1. Bi2Si2O7 (P-1), gap: HSE06, wavelength: 589, thickness: 500: r2SCAN with independent particles and HSE06's gap spread of the onset of absorption between polarisations 0.34 eV, absorption coefficient at 589 nm 0.00 per μm, electronic permittivity by independent particles 3.85, Abbe number 33.1
2. Rb2SnO2 (rubidium tin oxide) (P212121), gap: G0W0, wavelength: 589, thickness: 500: r2SCAN with independent particles and G0W0's gap spread of the onset of absorption between polarisations 0.22 eV, absorption coefficient at 589 nm 0.00 per μm
3. KAlTiO4 (potassium aluminum titanium oxide) (P-3), gap: HSE06, wavelength: 589, thickness: 500: r2SCAN with independent particles and HSE06's gap spread of the onset of absorption between polarisations 0.04 eV, absorption coefficient at 589 nm 0.00 per μm, electronic permittivity by independent particles 2.86, Abbe number 42.5
4. Lu2TaO4(AsO4) (I-4), gap: HSE06, wavelength: 589, thickness: 500: r2SCAN with independent particles and HSE06's gap spread of the onset of absorption between polarisations 0.15 eV, absorption coefficient at 589 nm 0.00 per μm, electronic permittivity by independent particles 3.95, Abbe number 48.7
5. AgPdMoCl6 (silver palladium molybdenum chloride) (C2/m), gap: HSE06, wavelength: 589, thickness: 500: r2SCAN+U+rVV10 with independent particles and HSE06's gap spread of the onset of absorption between polarisations 0.03 eV, absorption coefficient at 589 nm 9.82 per μm, limiting solar efficiency of a film 500 nm thick 20.1 %, electronic permittivity by independent particles 5.75
6. PbSnO2 (Pmma), gap: HSE06, wavelength: 808, thickness: 500: r2SCAN+rVV10 with independent particles and HSE06's gap spread of the onset of absorption between polarisations 1.68 eV, absorption coefficient at 808 nm 1.12 per μm, limiting solar efficiency of a film 500 nm thick 19.3 %, electronic permittivity by independent particles 6.62
7. NaBaP (sodium barium phosphide) (P-62m), gap: HSE06, wavelength: 589, thickness: 500: r2SCAN+rVV10 with independent particles and HSE06's gap spread of the onset of absorption between polarisations 0.42 eV, absorption coefficient at 589 nm 4.47 per μm, limiting solar efficiency of a film 500 nm thick 26.6 %, electronic permittivity by independent particles 7.28
8. o-MnYO3, gap: HSE06, wavelength: 589, thickness: 500: r2SCAN+U with independent particles and HSE06's gap spread of the onset of absorption between polarisations 0.29 eV, absorption coefficient at 589 nm 0.02 per μm, limiting solar efficiency of a film 500 nm thick 6.7 %, electronic permittivity by independent particles 4.97
9. Li2SrMg(PO4)2 (P-3), gap: HSE06, wavelength: 589, thickness: 500: r2SCAN with independent particles and HSE06's gap spread of the onset of absorption between polarisations 0.29 eV, absorption coefficient at 589 nm 0.00 per μm, limiting solar efficiency of a film 500 nm thick 0.0 %, electronic permittivity by independent particles 2.69, Abbe number 81.2
10. MnPO3F (P63mc), gap: HSE06, wavelength: 589, thickness: 500: r2SCAN+rVV10 with independent particles and HSE06's gap spread of the onset of absorption between polarisations 0.29 eV, absorption coefficient at 589 nm 0.00 per μm, electronic permittivity by independent particles 2.61, Abbe number 67.0
11. In4AsP3 (I-42m), gap: G0W0, wavelength: 589, thickness: 500: r2SCAN with independent particles and G0W0's gap spread of the onset of absorption between polarisations 0.00 eV, absorption coefficient at 589 nm 6.43 per μm, limiting solar efficiency of a film 500 nm thick 30.6 %, electronic permittivity by independent particles 9.71
12. ZnBaAsF (P4/nmm), gap: G0W0, wavelength: 808, thickness: 500: r2SCAN with independent particles and G0W0's gap spread of the onset of absorption between polarisations 0.60 eV, absorption coefficient at 808 nm 0.01 per μm, limiting solar efficiency of a film 500 nm thick 4.5 %, electronic permittivity by independent particles 6.81